Computed values

We ran PW91 on Sr3Zn6SbAs5 (#157) and found that its enthalpy of mixing ΔH_mix from the P-3m1 end members SrZn2Sb2 and SrZn2As2 is 8.557 meV/atom.